Simulation summary

Calculations on gaseous MoO2Cl(OEt) (name: chloro(ethoxo)dioxomolybdenum) with ωB97M-V//ωB97X-D3(BJ) yield a molybdenum 4d content of the orbital containing the added electron in the relaxed negative ion of 62 %, an oxygen 2p content of the orbital containing the added electron in the relaxed negative ion of 22 %, a chlorine 3p content of the orbital containing the added electron in the relaxed negative ion of 8 %, a contribution from outside the free atoms' occupied shells to the extra electron's orbital in the optimised anion of 6 % and a √⟨r²⟩ of the excess-electron orbital at the anion's equilibrium structure of 1.6 Å. With ωB97M-V//ωB97X-D3(BJ), we obtain for gaseous MoBr5 (name: molybdenum pentabromide) a molybdenum 4d content of the orbital containing the added electron in the relaxed negative ion of 64 %, a bromine 4p content of the orbital containing the added electron in the relaxed negative ion of 34 % and a √⟨r²⟩ of the excess-electron orbital at the anion's equilibrium structure of 1.8 Å. Calculations on gaseous Mo(EtCp)2H (name: bis(ethylcyclopentadienyl)hydridomolybdenum) with ωB97M-V//ωB97X-D3(BJ) yield a molybdenum 4d content of the orbital containing the added electron in the relaxed negative ion of 77 %, a carbon 2p content of the orbital containing the added electron in the relaxed negative ion of 14 %, a molybdenum 5s content of the orbital containing the added electron in the relaxed negative ion of 5 % and a √⟨r²⟩ of the excess-electron orbital at the anion's equilibrium structure of 1.7 Å. With ωB97M-V//ωB97X-D3(BJ), we obtain for gaseous MoMeF3 (name: trifluoro(methyl)molybdenum) a molybdenum 4d content of the orbital containing the added electron in the relaxed negative ion of 73 %, a fluorine 2p content of the orbital containing the added electron in the relaxed negative ion of 16 %, a carbon 2p content of the orbital containing the added electron in the relaxed negative ion of 5 %, a contribution from outside the free atoms' occupied shells to the extra electron's orbital in the optimised anion of 5 % and a √⟨r²⟩ of the excess-electron orbital at the anion's equilibrium structure of 1.4 Å. With ωB97M-V//ωB97X-D3(BJ), we obtain for gaseous MoMe6 (name: hexamethylmolybdenum) a molybdenum 4d content of the orbital containing the added electron in the relaxed negative ion of 88 %, a hydrogen 1s content of the orbital containing the added electron in the relaxed negative ion of 9 % and a √⟨r²⟩ of the excess-electron orbital at the anion's equilibrium structure of 1.4 Å. With ωB97M-V//ωB97X-D3(BJ), we obtain for gaseous MoOS2 (name: oxodisulfidomolybdenum) a molybdenum 4d content of the orbital containing the added electron in the relaxed negative ion of 65 %, a molybdenum 5s content of the orbital containing the added electron in the relaxed negative ion of 17 %, a sulfur 3p content of the orbital containing the added electron in the relaxed negative ion of 10 %, an oxygen 2p content of the orbital containing the added electron in the relaxed negative ion of 5 % and a √⟨r²⟩ of the excess-electron orbital at the anion's equilibrium structure of 1.5 Å. With ωB97M-V//ωB97X-D3(BJ), we obtain for gaseous MoOF2 (name: difluorooxomolybdenum) a molybdenum 4d content of the orbital containing the added electron in the relaxed negative ion of 65 %, a molybdenum 5s content of the orbital containing the added electron in the relaxed negative ion of 30 % and a √⟨r²⟩ of the excess-electron orbital at the anion's equilibrium structure of 1.6 Å. Calculations on gaseous MoCl2(NCMe)2 (name: bis(acetonitrile)dichloromolybdenum) with ωB97M-V//ωB97X-D3(BJ) (remark: a ground state's spin is unsure; the ion is at best metastable) yield a molybdenum 4d content of the orbital containing the added electron in the relaxed negative ion of 69 %, a carbon 2p content of the orbital containing the added electron in the relaxed negative ion of 22 %, a nitrogen 2p content of the orbital containing the added electron in the relaxed negative ion of 4 % and a √⟨r²⟩ of the excess-electron orbital at the anion's equilibrium structure of 2.3 Å. With ωB97M-V//ωB97X-D3(BJ), we obtain for gaseous MoCl5(NH2) (name: amidopentachloromolybdenum) a molybdenum 4d content of the orbital containing the added electron in the relaxed negative ion of 62 %, a chlorine 3p content of the orbital containing the added electron in the relaxed negative ion of 32 % and a √⟨r²⟩ of the excess-electron orbital at the anion's equilibrium structure of 1.7 Å. Calculations on gaseous MoF5(NHtBu) (name: (tert-butylamido)pentafluoromolybdenum) with ωB97M-V//ωB97X-D3(BJ) yield a molybdenum 4d content of the orbital containing the added electron in the relaxed negative ion of 68 %, a fluorine 2p content of the orbital containing the added electron in the relaxed negative ion of 24 %, a contribution from outside the free atoms' occupied shells to the extra electron's orbital in the optimised anion of 6 % and a √⟨r²⟩ of the excess-electron orbital at the anion's equilibrium structure of 1.4 Å. With ωB97M-V//ωB97X-D3(BJ), we obtain for gaseous Mo(MeCp)2 (name: bis(methylcyclopentadienyl)molybdenum) a molybdenum 4d content of the orbital containing the added electron in the relaxed negative ion of 73 %, a carbon 2p content of the orbital containing the added electron in the relaxed negative ion of 25 % and a √⟨r²⟩ of the excess-electron orbital at the anion's equilibrium structure of 1.8 Å. Calculations on gaseous MoCl(CO)5 (name: pentacarbonylchloromolybdenum) with ωB97M-V//ωB97X-D3(BJ) yield a molybdenum 4d content of the orbital containing the added electron in the relaxed negative ion of 56 %, an oxygen 2p content of the orbital containing the added electron in the relaxed negative ion of 17 %, a carbon 2p content of the orbital containing the added electron in the relaxed negative ion of 13 %, a chlorine 3p content of the orbital containing the added electron in the relaxed negative ion of 12 % and a √⟨r²⟩ of the excess-electron orbital at the anion's equilibrium structure of 2.0 Å. Calculations on gaseous MoBr2 (name: molybdenum dibromide) with ωB97M-V//ωB97X-D3(BJ) yield a molybdenum 4d content of the orbital containing the added electron in the relaxed negative ion of 75 %, a bromine 4p content of the orbital containing the added electron in the relaxed negative ion of 23 % and a √⟨r²⟩ of the excess-electron orbital at the anion's equilibrium structure of 1.7 Å. With ωB97M-V//ωB97X-D3(BJ), we obtain for gaseous MoCl4(OMe) (name: tetrachloro(methoxo)molybdenum) a molybdenum 4d content of the orbital containing the added electron in the relaxed negative ion of 66 %, a chlorine 3p content of the orbital containing the added electron in the relaxed negative ion of 22 %, an oxygen 2p content of the orbital containing the added electron in the relaxed negative ion of 6 %, a contribution from outside the free atoms' occupied shells to the extra electron's orbital in the optimised anion of 4 % and a √⟨r²⟩ of the excess-electron orbital at the anion's equilibrium structure of 1.6 Å. Calculations on gaseous MoO2Cl(NEt2) (name: chloro(diethylamido)dioxomolybdenum) with ωB97M-V//ωB97X-D3(BJ) yield a molybdenum 4d content of the orbital containing the added electron in the relaxed negative ion of 64 %, an oxygen 2p content of the orbital containing the added electron in the relaxed negative ion of 18 %, a chlorine 3p content of the orbital containing the added electron in the relaxed negative ion of 8 %, a contribution from outside the free atoms' occupied shells to the extra electron's orbital in the optimised anion of 5 % and a √⟨r²⟩ of the excess-electron orbital at the anion's equilibrium structure of 1.6 Å. Calculations on gaseous Mo(iPr)F5 (name: pentafluoro(isopropyl)molybdenum) with ωB97M-V//ωB97X-D3(BJ) yield a molybdenum 4d content of the orbital containing the added electron in the relaxed negative ion of 70 %, a fluorine 2p content of the orbital containing the added electron in the relaxed negative ion of 23 %, a contribution from outside the free atoms' occupied shells to the extra electron's orbital in the optimised anion of 5 % and a √⟨r²⟩ of the excess-electron orbital at the anion's equilibrium structure of 1.3 Å.